Simulation summary

M06-SX gives Cd1 Pb1 Se2 (space group P4/mmm) a computed energy band gap of 0.00 eV.
DFT-PBEsol predicts that Al1 As1 B3 P3 (space group Cm) has an electron effective mass m* of 0.36 mₑ.
DFT (r2SCAN) gives Br6 Cs1 V1 (space group F-43m) an optical transition energy (median) of 1.700 eV.
DFT (r2SCAN) predicts that Cs1 K1 P2 Zn2 (space group P-3m1) has an electron effective mass m* of 0.44 mₑ.